{"formula": "Sr3Ce3NpN8", "sg": "R-3m", "xc": "r2SCAN", "formation energy from the elements [eV/atom]": -1.4}
{"formula": "Al13Pt9Sr4", "sg": "P-6m2", "xc": "r2SCAN", "formation energy from the elements [eV/atom]": -1.0}